{"compound": "Au2InSn", "space_group": "R3m, No. 160", "method": "LDA", "theoretical bandgap energy [eV]": 0.00}
{"compound": "PtAg3", "space_group": "I4/mmm", "system": "(100) surface, 8.1 Å film", "method": "HSE", "theoretical bandgap energy [eV]": 0.00}
{"compound": "K4HfTi3S8", "space_group": "R-3m", "method": "MS0", "theoretical bandgap energy [eV]": 0.00}
{"compound": "MoIr4Rh2Ga", "space_group": "P4/mmm, No. 123", "method": "vdW-DF-cx", "theoretical bandgap energy [eV]": 0.00}
{"compound": "Zr6CO2", "system": "film with its surfaces parallel to the (10-10) planes, approximately 15 Å thick, indexed in the unit cell of the ordered structure", "method": "HSE", "theoretical bandgap energy [eV]": 0.00}
{"compound": "InSbSe", "space_group": "Cm", "system": "sheet, 2 layers", "method": "HSE03", "theoretical bandgap energy [eV]": 1.40}
{"compound": "Co12Ni3Pd", "space_group": "P-6m2, No. 187", "method": "HSE", "theoretical bandgap energy [eV]": 0.00}
{"compound": "RbUAuSe3", "space_group": "Cmcm, No. 63", "method": "r²SCAN", "theoretical bandgap energy [eV]": 0.47}
{"compound": "ordered Sr0.5Ca0.5PdP", "space_group": "Pmm2, No. 25", "method": "WC", "theoretical bandgap energy [eV]": 0.00}
{"compound": "ordered In0.2Ga0.8As0.6Sb0.4(11-20) surface", "space_group": "R3m, No. 160", "system": "6.3 Å slab", "method": "GGA-PBEsol", "remark": "doubtful: the gap is so narrow that the bands may be crossed or inverted", "theoretical bandgap energy [eV]": 0.13}
{"compound": "LaIr2Al2", "system": "(100) film, about 8 Å thick (on the ordered crystal's own axes), with Cd for the outermost Al", "method": "r²SCAN", "theoretical bandgap energy [eV]": 0.00}
{"compound": "Ru5Rh(010) surface", "space_group": "Cm, No. 8", "system": "6.7 Å slab", "method": "HSE", "theoretical bandgap energy [eV]": 0.00}